Computed values

Q: What does r²SCAN give for Ca2Rh3Sn5 (Cmc21)?
A: The minimum rhodium–tin bond distance d_min is 2.62 angstrom, the minimum calcium–rhodium bond distance d_min is 2.86 angstrom and the minimum calcium–tin bond distance d_min is 3.16 angstrom.

Task: estimate the r²SCAN result for Sn2Ti3Zr3Si (P-62m, no. 189).
Answer: minimum titanium–silicon bond distance d_min 2.56 angstrom, minimum zirconium–silicon bond distance d_min 2.83 angstrom and minimum titanium–tin bond distance d_min 2.89 angstrom

Q: What does r2SCAN+rVV10 give for AuCs4I2Cl (P2/m, no. 10)?
A: The minimum cesium–chlorine bond distance d_min is 3.52 angstrom, the minimum cesium–gold bond distance d_min is 3.58 angstrom and the minimum cesium–iodine bond distance d_min is 3.77 angstrom.

Q: What does r2SCAN+rVV10 give for C5H11Cl2O3V (P-1)?
A: The minimum hydrogen–carbon bond distance d_min is 1.09 angstrom, the minimum carbon–oxygen bond distance d_min is 1.42 angstrom, the minimum vanadium–oxygen bond distance d_min is 1.58 angstrom and the minimum vanadium–chlorine bond distance d_min is 2.25 angstrom.

Task: estimate the r2SCAN+rVV10 result for CdSeO3·H2O (Pnma, no. 62).
Answer: minimum hydrogen–oxygen bond distance d_min 0.98 angstrom, minimum selenium–oxygen bond distance d_min 1.66 angstrom and minimum cadmium–oxygen bond distance d_min 2.25 angstrom

Q: What does r²SCAN give for LaYPt2Ge4 (Immm)?
A: The minimum Ge–Ge interatomic distance is 2.45 angstrom, the minimum platinum–germanium bond distance d_min is 2.50 angstrom, the minimum yttrium–germanium bond distance d_min is 3.03 angstrom and the minimum lanthanum–germanium bond distance d_min is 3.31 angstrom.

Q: What does r²SCAN give for Al2Na2As3 (P21/c, no. 14)?
A: The minimum aluminum–arsenic bond distance d_min is 2.44 angstrom, the minimum As–As interatomic distance is 2.51 angstrom and the minimum sodium–arsenic bond distance d_min is 2.84 angstrom.

Q: What does r²SCAN give for Nb11Al2K4O20F (I4/mmm, no. 139)?
A: The minimum aluminum–oxygen bond distance d_min is 1.77 angstrom, the minimum niobium–oxygen bond distance d_min is 2.06 angstrom, the minimum niobium–fluorine bond distance d_min is 2.34 angstrom and the minimum potassium–fluorine bond distance d_min is 2.71 angstrom.

Task: estimate the r2SCAN+rVV10 result for TlNaKI3 (P21/m, no. 11).
Answer: minimum sodium–iodine bond distance d_min 3.04 angstrom, minimum thallium–iodine bond distance d_min 3.35 angstrom and minimum potassium–iodine bond distance d_min 3.53 angstrom

Task: estimate the r²SCAN result for AuTi3N2 (P63/mmc).
Answer: minimum titanium–nitrogen bond distance d_min 2.05 angstrom and minimum gold–titanium bond distance d_min 2.84 angstrom

Task: estimate the r²SCAN result for GaZnPtRh (Pmmm, no. 47).
Answer: minimum platinum–zinc bond distance d_min 2.62 angstrom and minimum rhodium–gallium bond distance d_min 2.62 angstrom

Task: estimate the r²SCAN result for GdIrZn4 (F-43m).
Answer: minimum Zn–Zn interatomic distance 2.52 angstrom, minimum gadolinium–zinc bond distance d_min 2.98 angstrom and minimum iridium–zinc bond distance d_min 2.98 angstrom

Task: estimate the r2SCAN+rVV10 result for SnTeI6 (C2/m, no. 12).
Answer: minimum tin–iodine bond distance d_min 2.84 angstrom and minimum tellurium–iodine bond distance d_min 2.96 angstrom

Q: What does r2SCAN+rVV10 give for Cm2SBr4 (C2/c)?
A: The shortest Cm–S bond length is 2.80 angstrom and the shortest Cm–Br bond length is 2.92 angstrom.

Task: estimate the r2SCAN+U result for CrMn2NaF8 (Cmmm, no. 65).
Answer: minimum chromium–fluorine bond distance d_min 1.91 angstrom, minimum manganese–fluorine bond distance d_min 2.07 angstrom and minimum sodium–fluorine bond distance d_min 2.14 angstrom

Task: estimate the r²SCAN result for Au2BaKH6 (C2/c, no. 15).
Answer: minimum H–H interatomic distance 0.80 angstrom, minimum gold–hydrogen bond distance d_min 1.65 angstrom, minimum potassium–hydrogen bond distance d_min 2.63 angstrom and minimum barium–hydrogen bond distance d_min 2.75 angstrom

Task: estimate the r²SCAN result for Al2Cu3Pd (C2/m, no. 12).
Answer: minimum Cu–Cu interatomic distance 2.45 angstrom, minimum copper–aluminum bond distance d_min 2.50 angstrom and minimum palladium–aluminum bond distance d_min 2.59 angstrom

Task: estimate the r²SCAN result for NaZn13-type Co13La.
Answer: minimum Co–Co interatomic distance 2.38 angstrom and minimum lanthanum–cobalt bond distance d_min 3.27 angstrom

Q: What does r2SCAN+U give for Fe3O10Te3Cl (P21/c, no. 14)?
A: The minimum tellurium–oxygen bond distance d_min is 1.83 angstrom, the minimum iron–oxygen bond distance d_min is 1.94 angstrom and the minimum tellurium–chlorine bond distance d_min is 2.86 angstrom.

Task: estimate the r²SCAN result for titania (Pbcn, no. 60).
Answer: minimum titanium–oxygen bond distance d_min 1.86 angstrom

Q: What does r²SCAN give for ordered Ba0.0625Sr0.875Ca0.0625 (P4/mmm, no. 123)?
A: The minimum strontium–calcium bond distance d_min is 4.09 angstrom, the minimum Sr–Sr interatomic distance is 4.11 angstrom and the minimum barium–strontium bond distance d_min is 4.21 angstrom.

Q: What does r²SCAN give for Np4LaO12 (C2/m, no. 12)?
A: The minimum neptunium–oxygen bond distance d_min is 1.88 angstrom and the minimum lanthanum–oxygen bond distance d_min is 2.54 angstrom.

Task: estimate the r²SCAN result for Pd8LaCa3 (R3m, no. 160).
Answer: minimum Pd–Pd interatomic distance 2.72 angstrom, minimum calcium–palladium bond distance d_min 3.12 angstrom and minimum lanthanum–palladium bond distance d_min 3.19 angstrom

Task: estimate the r²SCAN result for Ga4LaNa (P-6m2, no. 187).
Answer: minimum Ga–Ga interatomic distance 2.65 angstrom, minimum sodium–gallium bond distance d_min 2.94 angstrom and minimum lanthanum–gallium bond distance d_min 3.08 angstrom

Task: estimate the r²SCAN result for AgCO2N3 (Pbcm).
Answer: minimum carbon–nitrogen bond distance d_min 1.16 angstrom, minimum oxygen–nitrogen bond distance d_min 1.23 angstrom and minimum silver–nitrogen bond distance d_min 2.13 angstrom

Q: What does r2SCAN+U give for FeZnRbCs5O5 (Cm, no. 8)?
A: The minimum iron–oxygen bond distance d_min is 1.87 angstrom, the minimum zinc–oxygen bond distance d_min is 1.89 angstrom, the minimum cesium–oxygen bond distance d_min is 2.85 angstrom and the minimum rubidium–oxygen bond distance d_min is 2.93 angstrom.

Q: What does r²SCAN give for Ce3LaN4 (Cmmm, no. 65)?
A: The minimum cerium–nitrogen bond distance d_min is 2.49 angstrom and the minimum lanthanum–nitrogen bond distance d_min is 2.64 angstrom.

Task: estimate the r2SCAN+U result for Ga4Mn2O9 (C2/c, no. 15).
Answer: minimum gallium–oxygen bond distance d_min 1.90 angstrom and minimum manganese–oxygen bond distance d_min 1.92 angstrom

Task: estimate the r2SCAN+rVV10 result for VSnKTe4 (Pm, no. 6).
Answer: minimum vanadium–tellurium bond distance d_min 2.76 angstrom, minimum tin–tellurium bond distance d_min 2.93 angstrom and minimum potassium–tellurium bond distance d_min 3.48 angstrom

Q: What does r2SCAN+rVV10 give for La3AsTe2 (C2/m)?
A: The minimum lanthanum–arsenic bond distance d_min is 3.04 angstrom and the minimum lanthanum–tellurium bond distance d_min is 3.19 angstrom.

Task: estimate the r2SCAN+U result for WCr2F8 (P-1, no. 2).
Answer: minimum tungsten–fluorine bond distance d_min 1.94 angstrom and minimum chromium–fluorine bond distance d_min 2.00 angstrom

Q: What does r²SCAN give for tetragonal potassium azide?
A: The minimum N–N interatomic distance is 1.18 angstrom and the minimum potassium–nitrogen bond distance d_min is 2.95 angstrom.